Calculated properties

| crystal | space group | system | theory | remark | result |
|---|---|---|---|---|---|
| Nb3Mo5 | Im-3m | Zr substituting for Nb, 1 in 12 | r2SCAN | - | lattice parameter a 6.413 Å; average nearest-neighbor distance at the 8-coordinate dopant site 2.808 Å; change in average atomic volume 0.560 % |
| L12 MnNi3 | Pm-3m | Mo substituting for Ni, 1 in 24 | r2SCAN | doubtful | spin polarization near EF -28.94 %; net μ_spin per cell 42 μB; maximum site-projected spin moment 3.625 μB |